When a neutral vacancy on the Te sublattice in BiInTe (Pnma, No. 62) (under tellurium-rich conditions) is calculated with r2SCANh, the defect formation energy is 2.41 eV.
We ran r²SCAN on a neutral vacancy on the Ba sublattice in Ba3Pt2Zn2As4 (C2/m, No. 12) (under barium-rich conditions) and found that its defect formation energy is 3.22 eV.
We ran r²SCAN on a neutral vacancy on the Co sublattice in Fe3Co6NiGa2 (P-3m1, No. 164) (under cobalt-rich conditions) and found that its defect formation energy is 1.37 eV.
When a neutral Pt vacancy in Li4PtIn (P6/mmm) (Pt-rich) is calculated with r²SCAN, the defect formation energy is 2.45 eV.